{"formula": "lead tin mercury selenide PbSnHgSe3", "sg": "P21/m", "xc": "SOGGA", "volume [Å³ per atom]": 27}
{"formula": "PdCuSn4 intermetallic", "sg": "P4/mmm", "xc": "r²SCAN", "density [g/cm³]": 7.962, "mean distance to the nearest neighbour [Å]": 2.788, "lattice constant a [Å]": 4.567, "lattice constant c [Å]": 6.448, "mean distance from the Cu site to its 8 nearest neighbours [Å]": 2.784}
{"formula": "Li2InScSSe3", "sg": "P1", "xc": "LDA", "computed band gap [eV]": 2.1}
{"formula": "Mn4Fe8NiPd intermetallic", "sg": "C2", "xc": "GGA-PBEsol", "remark": "doubtful", "energy of formation [eV per atom]": 0.0}